Crystal	System	Theory	Remark	Result
PH3 on clean InAs(110)	coverage 0.64 per nm², intact	r²SCAN+rVV10	-	energy cost of deforming the surface to its adsorbed geometry 0.06 eV; E_def(adsorbate) 0.08 eV; adsorbate-slab interaction energy, excluding deformation energies -0.84 eV; nonlocal correlation contribution to the adsorption energy (dispersion) -0.16 eV; ZPE change on adsorption 0.06 eV; top harmonic vibrational wavenumber of the adsorbate 2461 cm-1
SiHCl3 on a Si0.5Ge0.5(100) slab with Si-bound OH and Ge-bound H on each dimer, on alternating sides of the row	coverage 0.82 per nm², intact	r²SCAN+rVV10	one random arrangement of the alloy; at best metastable, as a reacted form is lower in r2SCAN+rVV10	energy cost of deforming the surface to its adsorbed geometry 0.02 eV; E_def(adsorbate) 0.03 eV; adsorbate-slab interaction energy, excluding deformation energies -0.51 eV; nonlocal correlation contribution to the adsorption energy (dispersion) -0.26 eV; ZPE change on adsorption 0.02 eV; top harmonic vibrational wavenumber of the adsorbate 2313 cm-1
CHF3 on an otherwise clean Ta(110) surface	coverage 0.81 per nm², intact	r²SCAN+rVV10	-	energy cost of deforming the surface to its adsorbed geometry 0.02 eV; E_def(adsorbate) 0.02 eV; adsorbate-slab interaction energy, excluding deformation energies -0.26 eV; nonlocal correlation contribution to the adsorption energy (dispersion) -0.17 eV; ZPE change on adsorption 0.01 eV; top harmonic vibrational wavenumber of the adsorbate 3094 cm-1
OH on the clean (11-20) surface of 4H-polytype SiC	coverage 0.93 per nm², intact	r²SCAN+rVV10	-	energy cost of deforming the surface to its adsorbed geometry 0.88 eV; E_def(adsorbate) 0.00 eV; adsorbate-slab interaction energy, excluding deformation energies -5.31 eV; nonlocal correlation contribution to the adsorption energy (dispersion) -0.09 eV; ZPE change on adsorption 0.15 eV; top harmonic vibrational wavenumber of the adsorbate 3753 cm-1
MoF6 on clean hexagonal La2O3(0001)	coverage 0.83 per nm², intact	r²SCAN+rVV10	partly dissociated, with a bond stretched by over 18%; at best metastable, as a reacted form is lower in r2SCAN+rVV10; a bond of the surface opens	energy cost of deforming the surface to its adsorbed geometry 4.02 eV; E_def(adsorbate) 4.68 eV; adsorbate-slab interaction energy, excluding deformation energies -11.75 eV; nonlocal correlation contribution to the adsorption energy (dispersion) -0.40 eV
CO2 on an otherwise clean Al(111) surface	coverage 0.91 per nm², intact	r²SCAN+rVV10	at best metastable, as a reacted form is lower in r2SCAN+rVV10	energy cost of deforming the surface to its adsorbed geometry 0.35 eV; E_def(adsorbate) 3.96 eV; adsorbate-slab interaction energy, excluding deformation energies -4.90 eV; nonlocal correlation contribution to the adsorption energy (dispersion) -0.16 eV; ZPE change on adsorption -0.01 eV; top harmonic vibrational wavenumber of the adsorbate 1306 cm-1
MeOH adsorbed on α-cristobalite SiO2(101) with 4.9 Cl per nm²	coverage 0.61 per nm², intact	r²SCAN+rVV10	-	energy cost of deforming the surface to its adsorbed geometry 0.06 eV; E_def(adsorbate) 0.00 eV; adsorbate-slab interaction energy, excluding deformation energies -0.46 eV; nonlocal correlation contribution to the adsorption energy (dispersion) -0.18 eV; ZPE change on adsorption 0.04 eV; top harmonic vibrational wavenumber of the adsorbate 3791 cm-1
EtOH adsorbed on fluorinated wurtzite ZnO(0001), with 5.6 bridging F per nm²	coverage 0.92 per nm², intact	r²SCAN+rVV10	the slab has an unscreened polarization field; a bond of the surface opens	energy cost of deforming the surface to its adsorbed geometry 0.79 eV; E_def(adsorbate) 0.12 eV; adsorbate-slab interaction energy, excluding deformation energies -2.32 eV; nonlocal correlation contribution to the adsorption energy (dispersion) -0.25 eV
GeH4 on W(110) precovered with 0.5 ML O in threefold hollow sites, (2×1) cell	coverage 0.88 per nm², intact	r²SCAN+rVV10	at best metastable, as a reacted form is lower in r2SCAN+rVV10	energy cost of deforming the surface to its adsorbed geometry 0.11 eV; E_def(adsorbate) 0.11 eV; adsorbate-slab interaction energy, excluding deformation energies -0.64 eV; nonlocal correlation contribution to the adsorption energy (dispersion) -0.26 eV; ZPE change on adsorption 0.02 eV; top harmonic vibrational wavenumber of the adsorbate 2193 cm-1
RuCp2 adsorbed on GaN(0001), with three F for every four top Ga atoms	coverage 0.95 per nm², intact	r²SCAN+rVV10	the slab has an unscreened polarization field; a bond of the surface opens	energy cost of deforming the surface to its adsorbed geometry 1.73 eV; E_def(adsorbate) 1.62 eV; adsorbate-slab interaction energy, excluding deformation energies -4.94 eV; nonlocal correlation contribution to the adsorption energy (dispersion) -0.54 eV
SiMe3Cl adsorbed on bare amorphous HfO2	coverage 0.84 per nm², intact	r²SCAN+rVV10	one small patch, and a learned potential made the glass; at best metastable, as a reacted form is lower in r2SCAN+rVV10	energy cost of deforming the surface to its adsorbed geometry 0.15 eV; E_def(adsorbate) 0.14 eV; adsorbate-slab interaction energy, excluding deformation energies -1.37 eV; nonlocal correlation contribution to the adsorption energy (dispersion) -0.38 eV
PH3 adsorbed on bare GaSb(110)	coverage 0.63 per nm², intact	r²SCAN+rVV10	-	energy cost of deforming the surface to its adsorbed geometry 0.09 eV; E_def(adsorbate) 0.10 eV; adsorbate-slab interaction energy, excluding deformation energies -0.99 eV; nonlocal correlation contribution to the adsorption energy (dispersion) -0.17 eV; ZPE change on adsorption 0.07 eV; top harmonic vibrational wavenumber of the adsorbate 2449 cm-1